Calculated properties

Fe8Pt(100) surface [I4/mmm], 4.3 Å thick film
functional: MEAM (force field)
surface energy γ: 2.5 J/m²

Y5Nb2O12 [C2/m]
functional: r²SCAN
length of lattice vector a: 12.35 Å
b-axis length: 5.862 Å
lattice parameter c: 7.379 Å
calculated density: 5.361 g/cm^3
mean nearest-neighbour (NN) spacing: 2.127 Å
lattice angle β of the conventional cell: 107.5 degrees

Ta2WMoC4 [P3m1], (11-20) surface, 4.4 Å film
functional: HSE06
WF: 4.2 eV

MnIrCoGe [F-43m], silver atom occupying an iridium lattice site (AgIr), 1 of 8 replaced
functional: PBEsol
average DOS within approximately ±0.4 eV of the Fermi level: 0.440 states/eV per atom
spin polarization P close to the Fermi level: 37.74 %
net spin magnetization integrated over the cell: 38.04 μ_B
maximum atom-resolved spin moment: 3.313 μ_B